Computed values

polar orthorhombic ZrO₂ (Pca2₁) with N on 3.12% of anion sites, charge-compensated by vacancies on 1.56% of O sites, fully relaxed Zr₃₂O₆₁N₂ supercell
functional: DFT (LDA)
mean static permittivity (at fixed strain): 24.6
static permittivity along the long axis a (at fixed strain): 21.4
static permittivity along b (at fixed strain): 26.0
static permittivity along the polar axis c (at fixed strain): 26.4

polar Pca2₁ ZrO₂ containing Er on 6.25% of cation sites together with compensating O-site vacancies on 1.56% of O sites, stress-free, Zr₃₀Er₂O₆₃ SQS supercell, one configuration
functional: hybrid DFT (HSE06)
mean static permittivity (at fixed strain): 25.0
static permittivity along the long axis a (at fixed strain): 20.9
static permittivity along b (at fixed strain): 26.2
static permittivity along the polar axis c (at fixed strain): 27.8

tetragonal P42/nmc Hf₀.₅Zr₀.₅O₂, on a (111) polar-phase template at -1% epitaxial strain, in its own energetically favored orientation, one Hf₁₆Zr₁₆O₆₄ quasirandom configuration
functional: DFT (r2SCAN)
remark: the same calculation in r2SCAN+rVV10 missed its lab check; functionals disagree widely
mean static permittivity (at fixed strain): 118.4
static permittivity normal to the film (at fixed strain, with its fourfold axis at about 55° to the film's normal): 200.3
lowest principal static permittivity (at fixed strain): 17.4
middle principal static permittivity (at fixed strain): 58.8
highest principal static permittivity (at fixed strain): 278.9

HfO₂ (tetragonal, P42/nmc) with [Al] = 12.5% of cation sites, compensating [V_O] = 3.12% of O sites and the dopants filling consecutive cation planes normal to the FE-phase b axis one by one, fully relaxed Hf₂₈Al₄O₆₂ supercell
functional: r²SCAN+rVV10
remark: this method missed its lab check; the tetragonal cell is distorted, and is tetragonal only on average
mean static permittivity (at fixed strain): 33.0
lowest principal static permittivity (at fixed strain): 22.9
middle principal static permittivity (at fixed strain): 34.3
highest principal static permittivity (at fixed strain): 41.7

a (100) superlattice of rutile TiO2 and SiO2, 3 and 1 cation planes in turn, stress-free, space group P2/m, the ideal rutile cell's axes, single domain at 0 K and fixed strain
functional: DFT (LDA)
remark: the same calculation in r2SCAN+rVV10 missed its lab check; undoped rutile TiO2 comes out much too soft
mean static permittivity: 79.7
static permittivity normal to the layers: 42.6
static permittivity along a: 42.7
static permittivity along b: 47.8
static permittivity along c: 148

polar Pca2₁ Hf₀.₅Zr₀.₅O₂ containing Ba on 9.38% of cation sites together with compensating O-site vacancies on 4.69% of O sites, stress-free, Zr₁₅Hf₁₄Ba₃O₆₁ SQS supercell, one configuration
functional: DFT-PBEsol
remark: a more distorted form of the stress-free polar phase is lower
mean static permittivity (at fixed strain): 30.0
static permittivity along the long axis a (at fixed strain): 24.3
static permittivity along b (at fixed strain): 26.3
static permittivity along the polar axis c (at fixed strain): 39.2

rutile TiO₂ with 1 Ti replaced by Be and 2 by Ta in a supercell of 8 formula units, minimum-energy arrangement among those tried, cell and ions relaxed to zero stress, Cm, a ≤ b along the undistorted rutile axes, single-domain state, fixed cell, 0 K
functional: DFT (LDA)
remark: the same calculation in r2SCAN+rVV10 missed its lab check; the rutile cell is partly reconstructed; the cell is polar, so this may be a frozen ferroelectric's response; undoped rutile TiO2 comes out much too soft
mean static permittivity: 69.0
static permittivity along a: 58.3
static permittivity along b: 97.1
static permittivity along c: 51.6

La/Ta co-substituted ZrO₂ (monoclinic, P21/c) with cation fractions of 3.12% and 3.12%, respectively, stress-free, Zr₃₀LaTaO₆₄ SQS supercell, one configuration
functional: r²SCAN+rVV10
mean static permittivity (at fixed strain): 20.5
lowest principal static permittivity (at fixed strain): 16.6
middle principal static permittivity (at fixed strain): 21.6
highest principal static permittivity (at fixed strain): 23.3

polar Pca2₁ HfO₂ containing Al on 6.25% of cation sites together with compensating O-site vacancies on 1.56% of O sites, stress-free, Hf₃₀Al₂O₆₃ SQS supercell, one configuration
functional: DFT (LDA)
mean static permittivity (at fixed strain): 23.2
static permittivity along the long axis a (at fixed strain): 19.7
static permittivity along b (at fixed strain): 23.6
static permittivity along the polar axis c (at fixed strain): 26.3

polar orthorhombic (Pca21) ZrO2 with La on 12.5% of the cation sites, Ge on 6.25% of the cation sites and compensating vacancies on 3.12% of the O sites, stress-free, one quasi-random Zr26La4Ge2O62 cell
functional: hybrid DFT (HSE06)
remark: the polar phase is strongly distorted; a more distorted form of the stress-free polar phase is lower
mean static permittivity (at fixed strain): 26.4
static permittivity along the long axis a (at fixed strain): 22.1
static permittivity along b (at fixed strain): 27.6
static permittivity along the polar axis c (at fixed strain): 29.3

tetragonal (P42/nmc) Hf0.5Zr0.5O2 with Mg on 3.12% of the cation sites, compensating vacancies on 1.56% of the O sites and uncompensated vacancies on 3.12% of the O sites, stress-free, one quasi-random Zr16Hf15MgO61 cell
functional: DFT (LDA)
remark: the same calculation in r2SCAN+rVV10 missed its lab check; the tetragonal cell is distorted, and is tetragonal only on average; the cell is held, and may deform if free
mean static permittivity (at fixed strain): 31.9
lowest principal static permittivity (at fixed strain): 21.5
middle principal static permittivity (at fixed strain): 36.4
highest principal static permittivity (at fixed strain): 37.9

P21/c monoclinic phase of HfO₂ with Sr dopants at 3.12% of cation sites and charge-neutralizing O vacancies at 1.56% of sites, on a (001) polar-phase template at -2% epitaxial strain, in its own energetically favored orientation, one Hf₃₁SrO₆₃ quasirandom configuration
functional: DFT (LDA)
remark: not checked against measurements
mean static permittivity (at fixed strain): 16.8
static permittivity normal to the film (at fixed strain, with its long axis along the film's normal and its twofold axis in the film's plane): 14.5
mean optical permittivity: 4.98
lowest principal static permittivity (at fixed strain): 14.2
middle principal static permittivity (at fixed strain): 17.7
highest principal static permittivity (at fixed strain): 18.5

tetragonal (P42/nmc) ZrO2, clamped to the polar phase's (001) plane at -3% biaxial strain, in its own lowest orientation
functional: r²SCAN+rVV10
remark: this method missed its lab check
mean static permittivity (at fixed strain): 39.1
static permittivity normal to the film (at fixed strain, with its fourfold axis along the film's normal): 17.8
lowest principal static permittivity (at fixed strain): 17.8
middle principal static permittivity (at fixed strain): 44.7
highest principal static permittivity (at fixed strain): 54.9

germanium-alloyed rutile TiO₂ containing 1 Ge in place of Ti per 16 formula units, stress-free, space group Fmmm, the ideal rutile cell's axes a ≤ b, single domain at 0 K and fixed strain
functional: DFT (LDA)
remark: the same calculation in r2SCAN+rVV10 missed its lab check; functionals disagree over twofold along one direction; undoped rutile TiO2 comes out much too soft
mean static permittivity: 176
static permittivity along a: 146
static permittivity along b: 146
static permittivity along c: 236

monoclinic Hf₀.₂₅Zr₀.₇₅O₂ (P21/c) with uncompensated O vacancies on 3.12% of O sites, stress-free, Zr₂₄Hf₈O₆₂ SQS supercell, one configuration
functional: DFT (r2SCAN)
remark: not checked against measurements
mean static permittivity (at fixed strain): 19.7
mean optical permittivity: 5.34
lowest principal static permittivity (at fixed strain): 16.1
middle principal static permittivity (at fixed strain): 20.6
highest principal static permittivity (at fixed strain): 22.3

Te-doped polar orthorhombic HfO₂ (Pca2₁) with Te on 3.12% of cation sites, stress-free, Hf₃₁TeO₆₄ SQS supercell, one configuration
functional: DFT (r2SCAN)
mean static permittivity (at fixed strain): 22.5
static permittivity along the long axis a (at fixed strain): 20.5
static permittivity along b (at fixed strain): 24.4
static permittivity along the polar axis c (at fixed strain): 22.4

Te-doped polar orthorhombic ZrO₂ (Pca2₁) with Te on 6.25% of cation sites, stress-free, Zr₃₀Te₂O₆₄ SQS supercell, one configuration
functional: r²SCAN+rVV10
mean static permittivity (at fixed strain): 25.7
static permittivity along the long axis a (at fixed strain): 23.2
static permittivity along b (at fixed strain): 27.8
static permittivity along the polar axis c (at fixed strain): 26.2

polar Pca2₁ Hf₀.₅Zr₀.₅O₂ containing Mg on 6.25% of cation sites together with compensating O-site vacancies on 3.12% of O sites, (001) growth plane, -2% biaxial strain, disorder represented by a single quasi-random Hf₁₅Zr₁₅Mg₂O₆₂ supercell
functional: DFT-PBEsol
remark: not checked against measurements
mean static permittivity (at fixed strain): 24.4
static permittivity normal to the film (at fixed strain): 29.1
mean optical permittivity: 5.18
static permittivity along the long axis a (at fixed strain): 20.2
static permittivity along b (at fixed strain): 24.0
static permittivity along the polar axis c (at fixed strain): 29.1

tetragonal (P42/nmc) ZrO2 with Al on 6.25% of the cation sites and Ta on 6.25% of the cation sites, clamped to the polar phase's (001) plane at 0% biaxial strain, in its own lowest orientation, one quasi-random Zr28Al2Ta2O64 cell
functional: DFT (LDA)
remark: the same calculation in r2SCAN+rVV10 missed its lab check; the tetragonal cell is distorted, and is tetragonal only on average
mean static permittivity (at fixed strain): 37.3
static permittivity normal to the film (at fixed strain, with its fourfold axis in the film's plane): 45.7
lowest principal static permittivity (at fixed strain): 19.5
middle principal static permittivity (at fixed strain): 44.8
highest principal static permittivity (at fixed strain): 47.6

monoclinic (P21/c) ZrO2 with Si on 6.25% of the cation sites, with the dopants filling adjacent cation planes in turn, normal to the polar phase's b axis, stress-free, Zr30Si2O64 cell
functional: DFT (r2SCAN)
remark: the monoclinic phase is strongly distorted
mean static permittivity (at fixed strain): 19.3
lowest principal static permittivity (at fixed strain): 16.2
middle principal static permittivity (at fixed strain): 19.7
highest principal static permittivity (at fixed strain): 21.9

perovskite LaLuO3, (001) film at -1% biaxial strain, space group P21/m, pseudocubic axes a ≤ b, single domain at 0 K and fixed strain
functional: DFT-PBEsol
remark: not checked against measurements
mean static permittivity: 30.4
static permittivity normal to the film: 30.3
static permittivity along a: 25.8
static permittivity along b: 35.1
static permittivity along c: 30.2

monoclinic (P21/c) Hf0.5Zr0.5O2 with Nb on 12.5% of the cation sites and N on 6.25% of the anion sites, stress-free, one quasi-random Hf14Zr14Nb4O60N4 cell
functional: DFT (r2SCAN)
mean static permittivity (at fixed strain): 21.2
lowest principal static permittivity (at fixed strain): 16.7
middle principal static permittivity (at fixed strain): 22.8
highest principal static permittivity (at fixed strain): 24.0

ZrO₂, tetragonal, S.G. P42/nmc, 18.8% of cation sites occupied by Ge, stress-free, Zr₂₆Ge₆O₆₄ SQS supercell, one configuration
functional: r²SCAN+rVV10
remark: this method missed its lab check
mean static permittivity (at fixed strain): 30.8
lowest principal static permittivity (at fixed strain): 18.9
middle principal static permittivity (at fixed strain): 35.8
highest principal static permittivity (at fixed strain): 37.9

tetragonal HfO₂ in P42/nmc with Al at 6.25% of the cation sites, compensating O vacancies at 1.56% and non-compensating O vacancies at 3.12% of the O sites, stress-free, Hf₃₀Al₂O₆₁ SQS supercell, one configuration
functional: hybrid DFT (HSE06)
remark: the same calculation in r2SCAN+rVV10 missed its lab check; the tetragonal cell is distorted, and is tetragonal only on average
mean static permittivity (at fixed strain): 26.1
lowest principal static permittivity (at fixed strain): 20.4
middle principal static permittivity (at fixed strain): 27.9
highest principal static permittivity (at fixed strain): 30.0